{"compound": "Cl at the Σ5 (310)[001] symmetric tilt grain boundary in fcc Cu", "system": "substituting for Cu, 2.47 solute atoms per nm²", "method": "LAK + Landauer transport", "remark": "the same calculation in r2SCAN missed its lab check on pure metals' clean boundaries", "segregation-induced change in GB specific resistance [fΩ m²]": 0.394, "resistance–area product (RA) [fΩ m²]": 0.552, "⟨R⟩, average electron reflection probability [%]": 38.7, "Landauer conductance divided by cross-sectional area [×10¹⁵ S/m²]": 0.7008}
{"compound": "Ta at the Σ5 (001) twist grain boundary in fcc Rh", "system": "substituting for Rh, 2.77 solute atoms per nm²", "method": "LAK + Landauer transport", "remark": "the same calculation in r2SCAN missed its lab check on pure metals' clean boundaries; the solute changed the boundary's structure; may not be converged", "segregation-induced change in GB specific resistance [fΩ m²]": 0.112, "resistance–area product (RA) [fΩ m²]": 0.487, "⟨R⟩, average electron reflection probability [%]": 53.9, "Landauer conductance divided by cross-sectional area [×10¹⁵ S/m²]": 1.106}
{"compound": "C interstitial at the asymmetric Σ17 (1 5̄ 5)/(7̄ 1̄ 1) grain boundary in bcc Mo (misorientation 61.9°)", "system": "site ranked 61 of 64 from the most stable by a learned potential, 0.71 solute atoms per nm²", "method": "PBEsol + Landauer transport", "remark": "the same calculation in r2SCAN missed its lab check on pure metals' clean boundaries", "segregation-induced change in GB specific resistance [fΩ m²]": 0.053, "resistance–area product (RA) [fΩ m²]": 0.951, "R̄ (incident from (1 5̄ 5) grain) [%]": 53.0, "R̄ (incident from (7̄ 1̄ 1) grain) [%]": 55.4, "Landauer conductance divided by cross-sectional area [×10¹⁵ S/m²]": 0.5696}
{"compound": "O at the symmetric (112̄1)[11̄00] tilt GB in Ru (hcp)", "system": "interstitial, 1.19 solute atoms per nm²", "method": "PBEsol + Landauer transport", "remark": "the same calculation in r2SCAN missed its lab check on pure metals' clean boundaries", "segregation-induced change in GB specific resistance [fΩ m²]": 0.111, "resistance–area product (RA) [fΩ m²]": 0.509, "⟨R⟩, average electron reflection probability [%]": 44.3, "Landauer conductance divided by cross-sectional area [×10¹⁵ S/m²]": 0.8697}